DFT results

compound & symmetry & system & method & result \\
\hline
triclinic O5 Si1 Sn1 Zn1 & P-1, no. 2 & - & r2SCAN+rVV10 & volumetric mass density 4.94 g/cm³; energy above the convex hull of competing phases 72 meV/atom; crystal binding energy relative to isolated atoms 5.26 eV/atom \\
Ta4B3 & Pmmn & - & r2SCAN meta-GGA & formation energy from the elements -0.77 eV/atom \\
Cs10Rb2TiPb5Sn3S4 & P-1 & (110) surface & r2SCAN+rVV10 & surface energy σ 0.19 J/m² \\
triclinic titanium selenide (Ti2Se5) & P1, no. 1 & - & r2SCAN+rVV10 & formation energy from the elements -1.10 eV/atom \\